Simulation summary

## H-Si(100) surface (2×1, 1 H on each dimer atom), etch step (*Si)2(*SiH)SiCl + H2O(g) → (*Si)2SiCl(OH) + *SiH2 (H2O breaking the Si-Si dimer bond), 1.18 nm² slab model
rev-vdW-DF2//r2SCAN+rVV10 results
remark: not checked against measurements
ΔE<sub>ads</sub> prior to reaction (< 0 when bound): -0.23 eV
reaction energy from separated reactants to product: -0.77 eV

## amorphous SiO<sub>2</sub> surface bearing 4.1 OH per square nanometer, etch step (*O)2SiF2 + HBr(g) → (*O)SiBrF2 + *OH (HBr breaking the Si-O back bond; once the site has reacted with 1 HF), reacting Si: initial d(Si-F) = 1.57, 1.58 Å, d(Si-O) = 1.60, 1.61 Å, 1.61 Å bond broken, 1.45 nm² supercell
RPBE//r2SCAN+rVV10 results
remark: not checked against measurements; one patch of a glass that a learned potential made; one site of one small amorphous model; the surface is metastable, as it has a lower form
ΔE<sub>ads</sub> prior to reaction (< 0 when bound): 0.00 eV
reaction energy from separated reactants to product: 0.12 eV
reaction energy from separated reactants to product at the most favorable site found: 0.08 eV